First-principles data

When GePb$_5$C$_5$Sn in Pmm2 is calculated with r2SCAN+rVV10, the reflectance at 589 nm is 37.22 %, the extinction coefficient at 589 nm is 1.586, the refractive index at 193 nm is 1.603 and the extinction coefficient at 193 nm is 2.161.

We ran GGA-PBEsol on SnCu$_2$Cs$_2$Te$_4$ in C222 and found that its reflectance at 589 nm is 27.62 %, its refractive index at 589 nm is 3.008, its extinction coefficient at 589 nm is 0.748, its refractive index at 193 nm is 1.390 and its extinction coefficient at 193 nm is 2.112.

We ran GGA-PBEsol on Zr2MoSi2 in P4/mbm (+3.6% shear strain between [110] and [001]) and found that its reflectance at 589 nm is 54.93 %, its refractive index at 589 nm is 3.777, its extinction coefficient at 589 nm is 3.271, its refractive index at 193 nm is 2.318 and its extinction coefficient at 193 nm is 2.494.

When Sn$_6$Ag$_2$AuPd in P2 is calculated with r²SCAN, the reflectance at 589 nm is 75.62 %, the refractive index at 589 nm is 2.182, the extinction coefficient at 589 nm is 5.067, the refractive index at 193 nm is 0.736 and the extinction coefficient at 193 nm is 1.887.

We ran GGA-PBEsol on GaAuZn$_2$Se$_4$ in Amm2 and found that its reflectance at 589 nm is 26.34 %, its refractive index at 589 nm is 2.906, its extinction coefficient at 589 nm is 0.724, its refractive index at 193 nm is 1.938 and its extinction coefficient at 193 nm is 2.258.

When MgTaIr2 in P4/mmm is calculated with WC, the reflectance at 589 nm is 51.12 %, the refractive index at 589 nm is 4.365, the extinction coefficient at 589 nm is 2.634, the refractive index at 193 nm is 1.412 and the extinction coefficient at 193 nm is 2.578.

When PtNO$_2$F$_6$ in Cmmm (at 2 GPa) is calculated with rev-vdW-DF2, the reflectance at 589 nm is 17.20 %, the refractive index at 589 nm is 2.121, the extinction coefficient at 589 nm is 0.711, the refractive index at 193 nm is 2.706 and the extinction coefficient at 193 nm is 1.063.

We ran r²SCAN on AlIr$_3$ in I4/mcm (at 10 GPa) and found that its reflectance at 589 nm is 59.06 %, its refractive index at 589 nm is 3.793, its extinction coefficient at 589 nm is 3.754, its refractive index at 193 nm is 1.573 and its extinction coefficient at 193 nm is 1.926.

When AuAgS$_2$ in C2/m is calculated with r2SCAN+D3(BJ), the reflectance at 589 nm is 43.67 %, the refractive index at 589 nm is 2.950, the extinction coefficient at 589 nm is 2.312, the refractive index at 193 nm is 1.938 and the extinction coefficient at 193 nm is 2.047.

When AuGeSb in F$\bar{4}$3m (+3% uniaxial strain along [110]) is calculated with r²SCAN, the reflectance at 589 nm is 67.04 %, the refractive index at 589 nm is 2.800, the extinction coefficient at 589 nm is 4.420, the refractive index at 193 nm is 0.925 and the extinction coefficient at 193 nm is 2.218.

When ordered Sr$_{0.5}$Ca$_{0.5}$Se$_2$ in P4/nbm (on the lattice of SrCaTe4) is calculated with HSE12s, the reflectance at 589 nm is 18.88 %, the refractive index at 589 nm is 2.537, the extinction coefficient at 589 nm is 0.001, the refractive index at 193 nm is 2.133 and the extinction coefficient at 193 nm is 2.197.

We ran GGA-PBEsol on Cu3Au-type Pt$_3$Ti (-3% uniaxial strain along [110]) and found that its reflectance at 589 nm is 59.14 %, its extinction coefficient at 589 nm is 3.597, its refractive index at 193 nm is 1.209 and its extinction coefficient at 193 nm is 1.798.

When H$_6$MnO$_3$F$_3$ in R3m is calculated with r²SCAN, the reflectance at 589 nm is 2.944 %, the refractive index at 589 nm is 1.414, the extinction coefficient at 589 nm is 0.007, the refractive index at 193 nm is 1.446 and the extinction coefficient at 193 nm is 0.319.

We ran r²SCAN on Al$_6$Ag$_5$ in Immm and found that its reflectance at 589 nm is 74.68 %, its refractive index at 589 nm is 2.023, its extinction coefficient at 589 nm is 4.777, its refractive index at 193 nm is 0.810 and its extinction coefficient at 193 nm is 1.496.

When Heusler PbPd$_2$Sc is calculated with AM05, the reflectance at 589 nm is 41.69 %, the refractive index at 589 nm is 2.267, the extinction coefficient at 589 nm is 2.209, the refractive index at 193 nm is 1.155 and the extinction coefficient at 193 nm is 2.288.

When Cd3MgS3Te in Amm2 is calculated with GGA-PBEsol, the reflectance at 589 nm is 30.55 %, the refractive index at 589 nm is 3.442, the extinction coefficient at 589 nm is 0.307, the refractive index at 193 nm is 1.576 and the extinction coefficient at 193 nm is 2.091.

When Co$_5$Hf$_4$Mg in P4/mmm is calculated with GGA-PBEsol, the reflectance at 589 nm is 52.27 %.

When TiSe$_5$ in Cmcm (-1.2% biaxial strain in the (010) plane) is calculated with mBEEF, the reflectance at 589 nm is 48.67 %, the refractive index at 589 nm is 2.436, the refractive index at 193 nm is 0.998 and the extinction coefficient at 193 nm is 1.572.

We ran r²SCAN on Cu5AgP in P4/mmm and found that its reflectance at 589 nm is 57.77 %, its refractive index at 589 nm is 2.249, its extinction coefficient at 589 nm is 3.278, its refractive index at 193 nm is 1.282 and its extinction coefficient at 193 nm is 1.639.

We ran GGA-PBEsol on AgHf in P4/nmm (+0.75% shear strain between [100] and [001]) and found that its reflectance at 589 nm is 56.37 %, its refractive index at 589 nm is 3.825, its extinction coefficient at 589 nm is 3.433, its refractive index at 193 nm is 1.800 and its extinction coefficient at 193 nm is 1.940.

We ran r²SCAN on PbRh$_2$Cr in I4/mmm (+1% biaxial strain in the (001) plane) and found that its reflectance at 589 nm is 61.76 %, its refractive index at 589 nm is 3.806, its extinction coefficient at 589 nm is 4.088, its refractive index at 193 nm is 1.526 and its extinction coefficient at 193 nm is 1.959.

We ran AM05 on hexagonal NbB$_2$ (+1.5% shear strain between [11-20] and [0001]) and found that its reflectance at 589 nm is 71.65 %, its refractive index at 589 nm is 1.997, its extinction coefficient at 589 nm is 4.381, its refractive index at 193 nm is 2.467 and its extinction coefficient at 193 nm is 2.200.

We ran r²SCAN on In$_6$P$_3$AsSb$_2$ in P3m1 and found that its reflectance at 589 nm is 37.74 %, its refractive index at 589 nm is 3.950, its extinction coefficient at 589 nm is 0.937, its refractive index at 193 nm is 1.079 and its extinction coefficient at 193 nm is 2.357.

We ran SG4 on Al$_4$N$_2$PAs in Pmm2 and found that its reflectance at 589 nm is 26.84 %, its refractive index at 589 nm is 2.939, its extinction coefficient at 589 nm is 0.742, its refractive index at 193 nm is 1.715 and its extinction coefficient at 193 nm is 1.809.

We ran GGA-PBEsol on Cr$_2$B in I4/mcm and found that its reflectance at 589 nm is 60.27 %, its refractive index at 589 nm is 3.700, its refractive index at 193 nm is 1.274 and its extinction coefficient at 193 nm is 2.388.

When SnGa$_2$MgO$_6$ in P$\bar{3}$m1 is calculated with G0W0+BSE, the reflectance at 589 nm is 9.503 % and the refractive index at 589 nm is 1.891.

We ran GGA-PBEsol on NbWPd8 in P4/m and found that its reflectance at 589 nm is 63.55 %, its extinction coefficient at 589 nm is 4.362, its refractive index at 193 nm is 0.889 and its extinction coefficient at 193 nm is 2.052.

When In$_3$AuZr$_2$ in R$\bar{3}$m is calculated with GGA-PBEsol, the reflectance at 589 nm is 48.62 %, the extinction coefficient at 589 nm is 2.649, the refractive index at 193 nm is 1.104 and the extinction coefficient at 193 nm is 2.377.

We ran r²SCAN on Sn$_4$Ag$_3$LiBa$_2$ in P$\bar{4}$m2 and found that its reflectance at 589 nm is 49.34 %, its refractive index at 589 nm is 1.502, its extinction coefficient at 589 nm is 2.366, its refractive index at 193 nm is 0.914 and its extinction coefficient at 193 nm is 1.732.

When BaYbCu2Se2F2 in P4mm is calculated with HSE06, the reflectance at 589 nm is 20.84 %, the refractive index at 589 nm is 2.680, the extinction coefficient at 589 nm is 0.000, the refractive index at 193 nm is 2.119 and the extinction coefficient at 193 nm is 1.313.

We ran r²SCAN on AgAcSeO$_6$ in P312 and found that its reflectance at 589 nm is 29.18 %, its refractive index at 589 nm is 1.494, its extinction coefficient at 589 nm is 1.489, its refractive index at 193 nm is 1.960 and its extinction coefficient at 193 nm is 0.279.

We ran GGA-PBEsol on AuCsF$_4$ in P4/mmm and found that its reflectance at 589 nm is 50.83 %, its refractive index at 589 nm is 0.345, its extinction coefficient at 589 nm is 1.000, its refractive index at 193 nm is 1.308 and its extinction coefficient at 193 nm is 0.189.